Calculated properties

PET-OMat-S (machine-learned potential) run on ordered Sn₁.₅Si₀.₅GeC [Cmm2, No. 35] finished: speed of sound (shear waves, polycrystal) = 1.722 km s⁻¹, θ_D^el = 211.8 K
DFT (PBEsol) run on ordered Si₀.₈₇₅Ge₀.₁₂₅ [P-43m, No. 215] finished: speed of sound (shear waves, polycrystal) = 4.676 km s⁻¹, θ_D^el = 563.9 K
PET-OMAD-S (machine-learned potential) run on Ge1 Pd6 Si2 [P-6, No. 174] finished: speed of sound (shear waves, polycrystal) = 2.381 km s⁻¹, θ_D^el = 329.8 K
PET-OMAD-S (machine-learned potential) run on As4 Pd1 Pt1 [P2₁/c, No. 14] finished: speed of sound (shear waves, polycrystal) = 2.681 km s⁻¹, θ_D^el = 339.8 K
DFT (PBEsol) run on ordered SrTe₀.₅Se₀.₅ [P4/mmm, No. 123] finished: speed of sound (shear waves, polycrystal) = 2.278 km s⁻¹, θ_D^el = 234.1 K
EAM (force field) run on ZrTiW12 [Cmmm] finished: speed of sound (shear waves, polycrystal) = 2.720 km s⁻¹, θ_D^el = 356.7 K
DFT (PBEsol) run on Ga3 O6 Sc1 [R3, No. 146] finished: speed of sound (shear waves, polycrystal) = 3.758 km s⁻¹, θ_D^el = 570.5 K
MEAM (force field) run on Al3 Mg5 [Amm2, No. 38] finished: speed of sound (shear waves, polycrystal) = 3.171 km s⁻¹, θ_D^el = 384.6 K